DFT results

According to TASK, an O vacancy with added H near the interface of SiO2 on Si(001) (model 2) (0.8 Å into the Si from interface 1) (remark: one site in one model; shallow levels aren't counted; the passivant doesn't stay bonded at the defect; includes a wider rearrangement of the stack) has an energetically favored charge state with E$_F$ at the VBM of silicon of 1 e and a q(E$_F$ = E$_C$), Si of -1 e.
At the r²SCAN level, a Si dangling bond (backed by three Si) near the interface of HfO2/SiO2 on Si(001) (0.7 Å into the Si from interface 4, the lower (001) face of Si against SiO2) (remark: one site in one model; shallow levels aren't counted) shows an energetically favored charge state with E$_F$ at the VBM of silicon of 0.00 e and a q(E$_F$ = E$_C$), Si of -1 e.
According to HISS, interstitial H near the interfaces of the Hf$_{0.5}$Zr$_{0.5}$O$_2$/SiO$_2$ stack on Si(001) (1.5 Å into the amorphous Hf0.5Zr0.5O2 from interface 3, the second interface of SiO2 with Hf0.5Zr0.5O2, bonded to 1 O at charge +1, bonded to 1 Hf at charge -1) (remark: one site in one model; shallow levels aren't counted) has an energetically favored charge state with E$_F$ at the VBM of silicon of 1 e and a q(E$_F$ = E$_C$), Si of -1 e.
At the r²SCAN level, a silicon vacancy close to the Si(001)/Si$_4$O$_5$N$_2$ interface (5.0 Å into the Si from interface 2, at a site bonded to 4 Si) (remark: one site in one model; shallow levels aren't counted; the defect moves or rebonds away from this site; a nearby site is lower; a lower state of another sort isn't counted) shows an energetically favored charge state with E$_F$ at the VBM of silicon of 0.00 e and a q(E$_F$ = E$_C$), Si of -1 e.
According to HSE06, a Si dangling bond (backed by two Si and one O) near the interface of HfO2 on Si(001) (0.6 Å into the Si from interface 2, the lower (001) face of Si against HfO2) (remark: one site in one model; shallow levels aren't counted) has an energetically favored charge state with E$_F$ at the VBM of silicon of 1 e and a q(E$_F$ = E$_C$), Si of -1 e.
At the HISS level, Al$_2$O$_3$/Si(001) interface with a nearby oxygen vacancy (3.8 Å into the amorphous Al2O3 from interface 2, the lower (001) face of Si against Al2O3, at a site bonded to 3 Al) (remark: one site in one model; shallow levels aren't counted; includes a wider rearrangement of the stack; a lower structure may be missing) shows an energetically favored charge state with E$_F$ at the VBM of silicon of 2 e and a q(E$_F$ = E$_C$), Si of 0.00 e.
At the TASK level, a Si vacancy near the interface of Si3N4 on Si(001) (1.1 Å into the Si from interface 2, at a site bonded to 2 N + 2 Si) (remark: one site in one model; shallow levels aren't counted; includes a wider rearrangement of the stack) shows an energetically favored charge state with E$_F$ at the VBM of silicon of 2 e and a q(E$_F$ = E$_C$), Si of -2 e.